Simulation summary

Sc3PdAl3Si2 [P-62m] by optB88-vdW -> density of states within about 0.2 eV of the Fermi level 0.435 states/eV per atom
CsCl-type RuHf by MS0 -> density of states within about 0.4 eV of the Fermi level 0.218 states/eV per atom